Computed values

- ZnPCl (space group P63/mmc, No. 194), (10-10) slab: r2SCAN meta-GGA (remark: may be polar) surface energy σ 0.23 J m⁻²